According to GGA-PBEsol, the band of the O-H stretch of weakly hydrogen-bonded OH bonded to Si (2 modes per cell) at the reacting site after the step O-H* + SiMe3(NMe2) → O-SiMe3* + HNMe2 on Si<sub>0.5</sub>Ge<sub>0.5</sub>(100) decorated with OH on each dimer's Si atom and H on its Ge atom, zigzag along the row (computational cell 1.2 nm² in area) (remark: not checked against measurements; one random arrangement of the alloy; the product may have lower forms; rough, from few k-points) has an infrared band strength per cell, summed over the two in-plane axes of 1400 km/mol.